First-principles data

Calculations on monoclinic CsNa2NpI8 (P2/m, no. 10) with r2SCAN+U yield a ΔHf of -1.22 eV per atom.
With r2SCAN, we obtain for monoclinic Ca2Mg3Cu4 (C2/m, no. 12) a ΔHf of -0.06 eV per atom.
Calculations on orthorhombic KNa3Cl4 (Cmmm, no. 65) with r2SCAN+rVV10 yield a ΔHf of -2.16 eV per atom.
With r2SCAN+rVV10, we obtain for tetragonal K3TlCl4 (I4/mmm, no. 139) a ΔHf of -2.01 eV per atom.
Calculations on tetragonal La4GeBi2 (I-42d, no. 122) with r2SCAN+rVV10 yield a ΔHf of -1.08 eV per atom.
Calculations on triclinic C16H12N2O4S (P-1, no. 2) with r2SCAN+rVV10 yield a ΔHf of -0.19 eV per atom.
With r2SCAN, we obtain for cubic MoCr3N (Pm-3m, no. 221) a ΔHf of -0.03 eV per atom.
Calculations on orthorhombic Ba3PdAu (Amm2, no. 38) with r2SCAN yield a ΔHf of -0.52 eV per atom.
Calculations on tetragonal V4FeRu5 (P4/mmm, no. 123) with r2SCAN yield a ΔHf of -0.28 eV per atom.
Calculations on rhombohedral SrNi3Zn6 (R3m, no. 160) with r2SCAN yield a ΔHf of -0.15 eV per atom.
With r2SCAN+rVV10, we obtain for rhombohedral RbLiBe2Cl6 (R-3, no. 148) a ΔHf of -1.87 eV per atom.
Calculations on monoclinic Y2Se3 (C2/m, no. 12) with r2SCAN+rVV10 yield a ΔHf of -2.19 eV per atom.
Calculations on La2HfN2Te2 (I4/mmm) with r2SCAN yield a ΔHf of -1.82 eV per atom.
Calculations on monoclinic Th6Si2PTe3 (C2/m, no. 12) with r2SCAN+rVV10 yield a ΔHf of -1.26 eV per atom.
With r2SCAN+rVV10, we obtain for orthorhombic GaBi (Fmmm, no. 69) a ΔHf of 0.17 eV per atom.
Calculations on orthorhombic Ca2MgS3 (Immm, no. 71) with r2SCAN yield a ΔHf of -2.16 eV per atom.
With r2SCAN, we obtain for orthorhombic Hf3Ni5 (Cmcm, no. 63) a ΔHf of -0.46 eV per atom.
Calculations on monoclinic Li3InH6 (P21/c, no. 14) with r2SCAN yield a ΔHf of -0.16 eV per atom.
With r2SCAN, we obtain for TiFe4Si2 (P42/mnm) a ΔHf of -0.28 eV per atom.
Calculations on LaP2 (P21/c) with r2SCAN yield a ΔHf of -1.26 eV per atom.
Calculations on cubic Ti6Os7Al16 (Fm-3m, no. 225) with r2SCAN yield a ΔHf of -0.52 eV per atom.
Calculations on Zr4TcZn3 (P4/mmm) with r2SCAN yield a ΔHf of -0.38 eV per atom.
With r2SCAN+U, we obtain for monoclinic BaLuCo4O7 (Cc, no. 9) a ΔHf of -2.04 eV per atom.
Calculations on orthorhombic Mg2NiRuAs2 (Ibam, no. 72) with r2SCAN yield a ΔHf of -0.46 eV per atom.